r2SCAN run on Cs2Li4AsSb (Pmm2), Pt substituting for Li (next to 1 As, 3 Li and 2 Sb), 1 in 16 finished: length of lattice vector a = 4.600 Å, unit-cell parameter b = 7.300 Å, cell parameter along the c axis = 6.980 Å, ⟨d_NN⟩ (dopant site, 6-fold coordination) = 2.680 Å, relative change in volume per atom = -0.749 %
r2SCAN run on SnIrSe (P21/c, monoclinic), aluminum substituting for tin, 1 in 12 finished: length of lattice vector a = 6.411 Å, unit-cell parameter b = 6.370 Å, cell parameter along the c axis = 6.444 Å, ⟨d_NN⟩ (dopant site, 4-fold coordination) = 2.626 Å, relative change in volume per atom = -0.803 %
r2SCAN run on Sn2Ge2SeTe3 (R3m, rhombohedral) finished: length of lattice vector a = 4.268 Å, cell parameter along the c axis = 44.64 Å
r2SCAN run on Ga4NAs2Sb (I-4), C substituting for N, 1 in 4 finished: length of lattice vector a = 5.487 Å, cell parameter along the c axis = 10.99 Å, ⟨d_NN⟩ (dopant site, 4-fold coordination) = 2.006 Å, relative change in volume per atom = 0.169 %
r2SCAN run on WBaN3 (P1, triclinic), carbon substituting for nitrogen (site 6 of 6), 8.33% C finished: length of lattice vector a = 3.753 Å, unit-cell parameter b = 6.577 Å, cell parameter along the c axis = 6.892 Å, average nearest-neighbor distance at the doped site = 1.354 Å, relative change in volume per atom = 0.905 %
PBEsol run on yttrium hexaboride (Pm-3m, cubic), iridium substituting for yttrium, 1 in 4 finished: length of lattice vector a = 4.104 Å, ⟨d_NN⟩ (dopant site, 24-fold coordination) = 3.038 Å, relative change in volume per atom = 1.980 %
PBEsol run on Co2Fe (R3m, rhombohedral), iridium substituting for cobalt (16-fold site), 1 in 16 finished: length of lattice vector a = 4.575 Å, cell parameter along the c axis = 11.08 Å, ⟨d_NN⟩ (dopant site, 16-fold coordination) = 2.716 Å, relative change in volume per atom = 0.944 %
r2SCAN+D3(BJ) run on In3TeSeS (P3m1) finished: length of lattice vector a = 4.074 Å, cell parameter along the c axis = 25.39 Å